Computed values

| Compound | Theory | Remark | Distance of closest approach between Ge atoms [angstrom] |
|---|---|---|---|
| Σ3 (771)/(113)[1-10] asymmetric tilt boundary in a diamond-cubic Ge bicrystal | r²SCAN | a lower structure may exist | 2.40 |